Computed values

amorphous In-Ga-Zn oxide (In:Ga:Zn = 2:1:1), O atom (neighbours Ga at 1.85 Å (which has 4 O), Zn at 1.87 Å (3 O), Zn at 2.00 Å (5 O)), defect-free, quenched sample 2, 1 eV broadening, energy scale calibrated to ZnO's measured peak by r²SCAN with a full core hole (remark: not checked against measurements; a learned potential made the glass) => O K-edge XAS peak cross-section (1st of 4 peaks) 0.89 Mb, maximum cross-section σ_max of O K-edge absorption peak 2 of 4 0.88 Mb, maximum cross-section of the 3rd of 4 peaks in the O K-edge absorption spectrum 0.77 Mb, O K-edge XAS intensity at the top of peak 4 of 4 (as a cross section) 0.61 Mb
InGaZnO4 in the amorphous phase, O atom (neighbours Ga at 1.88 Å (which has 4 O), Ga at 1.95 Å (5 O), Zn at 2.03 Å (4 O), In at 2.14 Å (5 O)), quenched, defect-free, sample ID 8, 1 eV broadening applied, energy calibrant: measured ZnO peak by LAK with a full core hole on r²SCAN geometries (remark: not checked against measurements; a learned potential made the glass) => O K-edge XAS peak cross-section (1st of 2 peaks) 1.29 Mb, maximum cross-section σ_max of O K-edge absorption peak 2 of 2 0.46 Mb
amorphous In-Ga-Zn-O (In:Ga:Zn = 1:2:1), O atom (neighbours Ga at 1.79 Å (which has 4 O), In at 2.10 Å (5 O), In at 2.20 Å (6 O)), quenched, defect-free, sample ID 1, 1 eV broadening applied, energy calibrant: measured ZnO peak by r²SCAN with half a core hole (remark: not checked against measurements; a learned potential made the glass) => O K-edge XAS peak cross-section (1st of 2 peaks) 0.90 Mb, maximum cross-section σ_max of O K-edge absorption peak 2 of 2 0.92 Mb
amorphous ternary oxide containing indium and gallium in a mole ratio of 3 to 1, O atom (neighbours Ga at 1.91 Å (which has 4 O), Ga at 1.98 Å (4 O), In at 2.23 Å (5 O), In at 2.27 Å (5 O)), quenched, defect-free, sample ID 1, 1 eV broadening applied, energy calibrant: measured ZnO peak by r²SCAN with a full core hole (remark: not checked against measurements; a learned potential made the glass) => O K-edge XAS peak cross-section (1st of 2 peaks) 1.19 Mb, maximum cross-section σ_max of O K-edge absorption peak 2 of 2 0.90 Mb
amorphous In-Ga-Zn-O (In:Ga:Zn = 2:1:2), O atom (neighbours Ga at 1.81 Å (which has 4 O), Ga at 1.88 Å (5 O), Zn at 1.93 Å (5 O)), quenched, defect-free, sample ID 3, 1 eV broadening applied, energy calibrant: measured ZnO peak by r²SCAN with a full core hole (remark: not checked against measurements; a learned potential made the glass) => O K-edge XAS peak cross-section (1st of 3 peaks) 1.20 Mb, maximum cross-section σ_max of O K-edge absorption peak 2 of 3 0.86 Mb, maximum cross-section of the 3rd of 3 peaks in the O K-edge absorption spectrum 0.36 Mb
amorphous In-Ga-Zn-O (In:Ga:Zn = 5:1:3), O atom (neighbours Ga at 1.84 Å (which has 4 O), Ga at 1.91 Å (3 O), In at 2.16 Å (6 O); 3.09 Å from the defect) at an O vacancy (charge 0; the missing O was bonded to 2 In, 1 Ga and 1 Zn; nearest metals Ga at 1.7 Å, Zn at 1.7 Å, In at 2.5 Å, In at 3.0 Å and Ga at 3.5 Å), broadening width 1 eV, energies corrected to reproduce the experimental peak in ZnO by r²SCAN with half a core hole (remark: not checked against measurements; a learned potential made the glass) => O K-edge XAS peak cross-section (1st of 3 peaks) 1.04 Mb, maximum cross-section σ_max of O K-edge absorption peak 2 of 3 1.20 Mb, maximum cross-section of the 3rd of 3 peaks in the O K-edge absorption spectrum 0.41 Mb
amorphous In-Ga-Zn-O (In:Ga:Zn = 3:1:1), O atom (of a hydroxyl; neighbours In at 2.28 Å (which has 6 O), In at 2.30 Å (6 O), In at 2.31 Å (6 O); H at 0.977 Å; 0.98 Å from the defect) at interstitial H (charge +1; as a hydroxyl; nearest metals In at 2.6 Å, Zn at 2.7 Å, In at 2.7 Å, Ga at 2.7 Å and In at 2.8 Å), broadening width 1 eV, energies corrected to reproduce the experimental peak in ZnO by r²SCAN with a full core hole (remark: not checked against measurements; a learned potential made the glass) => O K-edge XAS peak cross-section (1st of 2 peaks) 1.58 Mb, maximum cross-section σ_max of O K-edge absorption peak 2 of 2 0.93 Mb
amorphous ternary oxide containing indium and zinc in a mole ratio of 1 to 3, mean spectrum of 8 random O atoms, quenched, defect-free, sample ID 3, 1 eV broadening applied, energy calibrant: measured ZnO peak by r²SCAN with a full core hole (remark: not checked against measurements; a learned potential made the glass) => X-ray absorption cross section at the single peak of the oxygen K edge 0.93 Mb
Ga2O3 in the amorphous phase, O atom (neighbours Ga at 1.85 Å (which has 5 O), Ga at 1.85 Å (5 O), Ga at 1.96 Å (5 O)), quenched, defect-free, sample ID 2, 1 eV broadening applied, energy calibrant: measured ZnO peak by r²SCAN with a full core hole (remark: not checked against measurements; a learned potential made the glass) => O K-edge XAS peak cross-section (1st of 3 peaks) 1.06 Mb, maximum cross-section σ_max of O K-edge absorption peak 2 of 3 0.79 Mb, maximum cross-section of the 3rd of 3 peaks in the O K-edge absorption spectrum 0.49 Mb
amorphous ternary oxide containing indium and zinc in a mole ratio of 1 to 1, O atom (neighbours Zn at 1.97 Å (which has 4 O), In at 2.17 Å (6 O), In at 2.17 Å (6 O), In at 2.22 Å (5 O)), quenched, defect-free, sample ID 3, 1 eV broadening applied, energy calibrant: measured ZnO peak by LAK with a full core hole on r²SCAN geometries (remark: not checked against measurements; a learned potential made the glass) => O K-edge XAS peak cross-section (1st of 2 peaks) 0.92 Mb, maximum cross-section σ_max of O K-edge absorption peak 2 of 2 0.78 Mb
amorphous In-Ga-Zn-O (In:Ga:Zn = 1:1:2), O atom (neighbours Ga at 1.80 Å (which has 4 O), Ga at 2.06 Å (6 O), In at 2.11 Å (5 O); 3.51 Å from the defect) at an O vacancy (charge 0; the missing O was bonded to 1 In, 1 Ga and 2 Zn; nearest metals Zn at 1.6 Å, Zn at 1.7 Å, In at 2.1 Å, Ga at 2.9 Å and Ga at 3.7 Å), broadening width 1 eV, energies corrected to reproduce the experimental peak in ZnO by r²SCAN with a full core hole (remark: not checked against measurements; a learned potential made the glass; includes a lasting rearrangement of the glass) => O K-edge XAS peak cross-section (1st of 4 peaks) 0.83 Mb, maximum cross-section σ_max of O K-edge absorption peak 2 of 4 1.02 Mb, maximum cross-section of the 3rd of 4 peaks in the O K-edge absorption spectrum 0.65 Mb, O K-edge XAS intensity at the top of peak 4 of 4 (as a cross section) 0.52 Mb
amorphous In-Ga-Zn-O (In:Ga:Zn = 4:1:1), O atom (neighbours Ga at 1.84 Å (which has 4 O), Zn at 1.87 Å (4 O), In at 2.15 Å (5 O)), quenched, defect-free, sample ID 4, 1 eV broadening applied, energy calibrant: measured ZnO peak by LAK with a full core hole on r²SCAN geometries (remark: not checked against measurements; a learned potential made the glass) => O K-edge XAS peak cross-section (1st of 4 peaks) 1.07 Mb, maximum cross-section σ_max of O K-edge absorption peak 2 of 4 0.85 Mb, maximum cross-section of the 3rd of 4 peaks in the O K-edge absorption spectrum 0.56 Mb, O K-edge XAS intensity at the top of peak 4 of 4 (as a cross section) 0.46 Mb
amorphous In-Ga-Zn oxide (In:Ga:Zn = 1:1:4), O atom (neighbours Zn at 1.87 Å (which has 4 O), Zn at 1.94 Å (5 O), Zn at 2.03 Å (6 O), Ga at 2.04 Å (5 O)), defect-free, quenched sample 3, 1 eV broadening, energy scale calibrated to ZnO's measured peak by LAK with a full core hole on r²SCAN geometries (remark: not checked against measurements; a learned potential made the glass) => O K-edge XAS peak cross-section (1st of 4 peaks) 1.01 Mb, maximum cross-section σ_max of O K-edge absorption peak 2 of 4 0.99 Mb, maximum cross-section of the 3rd of 4 peaks in the O K-edge absorption spectrum 0.59 Mb, O K-edge XAS intensity at the top of peak 4 of 4 (as a cross section) 0.46 Mb
amorphous In-Ga-Zn-O (In:Ga:Zn = 1:3:2), O atom (neighbours Ga at 1.89 Å (which has 3 O), Zn at 1.98 Å (4 O), Zn at 2.06 Å (5 O), Zn at 2.08 Å (5 O); 2.72 Å from the defect) at an O vacancy (charge 0; the missing O was bonded to 3 Ga; nearest metals Ga at 1.4 Å, Ga at 1.6 Å, Ga at 3.3 Å, Zn at 3.3 Å and Zn at 3.3 Å), broadening width 1 eV, energies corrected to reproduce the experimental peak in ZnO by r²SCAN with a full core hole (remark: not checked against measurements; a learned potential made the glass) => O K-edge XAS peak cross-section (1st of 3 peaks) 0.81 Mb, maximum cross-section σ_max of O K-edge absorption peak 2 of 3 0.87 Mb, maximum cross-section of the 3rd of 3 peaks in the O K-edge absorption spectrum 0.95 Mb
amorphous In-Ga-Zn-O (In:Ga:Zn = 5:1:6), O atom (neighbours Ga at 1.87 Å (which has 4 O), Zn at 2.01 Å (4 O), In at 2.09 Å (5 O); 2.37 Å from the defect) at an O vacancy (charge +2; the missing O was bonded to 2 In and 1 Zn; nearest metals Zn at 2.1 Å, In at 2.4 Å, In at 2.4 Å, Zn at 3.0 Å and In at 3.3 Å), broadening width 1 eV, energies corrected to reproduce the experimental peak in ZnO by r²SCAN with half a core hole (remark: not checked against measurements; a learned potential made the glass; includes a lasting rearrangement of the glass) => O K-edge XAS peak cross-section (1st of 3 peaks) 0.76 Mb, maximum cross-section σ_max of O K-edge absorption peak 2 of 3 1.38 Mb, maximum cross-section of the 3rd of 3 peaks in the O K-edge absorption spectrum 0.51 Mb
amorphous In-Ga-Zn oxide (In:Ga:Zn = 1:3:6), O atom (neighbours Ga at 1.89 Å (which has 5 O), Zn at 1.98 Å (4 O), In at 2.11 Å (6 O), Zn at 2.48 Å (6 O)), defect-free, quenched sample 4, 1 eV broadening, energy scale calibrated to ZnO's measured peak by LAK with a full core hole on r²SCAN geometries (remark: not checked against measurements; a learned potential made the glass) => O K-edge XAS peak cross-section (1st of 3 peaks) 1.18 Mb, maximum cross-section σ_max of O K-edge absorption peak 2 of 3 0.94 Mb, maximum cross-section of the 3rd of 3 peaks in the O K-edge absorption spectrum 0.52 Mb